DFT results

A Ga atom (bonded to 4 O; to 5 O without the defect; 2.03 Å from the defect) at an O vacancy (charge 0; the missing O was bonded to 3 In and 1 Ga; nearest metals In at 2.0 Å, Ga at 2.0 Å, In at 2.2 Å, In at 2.5 Å and Zn at 3.5 Å) in reduced-density amorphous InGaZnO4 (ρ = 4.75 g cm⁻³) was studied in LAK on r2SCAN geometries (remark: such values missed their lab check; a learned potential made the glass), where its NQCC C_Q for Ga-71 equals 11.3 MHz.
A Ga atom (bonded to 4 O; 3.59 Å from the defect) at an O vacancy holding one H (charge -1; as H on metal; the missing O was bonded to 3 Ga; nearest metals Ga at 1.1 Å, Ga at 1.6 Å, Ga at 2.5 Å, Ga at 3.1 Å and Ga at 3.4 Å) in amorphous Ga2O3 was studied in HSE06 on r2SCAN geometries (remark: such values missed their lab check; a learned potential made the glass; metals trap two of the electrons, and in HSE06 such forms are almost never as stable as charge +1), where its NQCC C_Q for Ga-71 equals 17.1 MHz.
A Ga atom (bonded to 4 O; 3.40 Å from the defect) at an O vacancy (charge +2; the missing O was bonded to 1 In, 1 Ga and 1 Zn; nearest metals Zn at 2.4 Å, In at 2.5 Å, Ga at 2.8 Å, Zn at 3.1 Å and Zn at 3.3 Å) in amorphous In-Ga-Zn-O (In:Ga:Zn = 1:3:2) was studied in HSE06 on r2SCAN geometries (remark: such values missed their lab check; a learned potential made the glass; the sign means little, as η is near 1), where its NQCC C_Q for Ga-71 equals 24.1 MHz.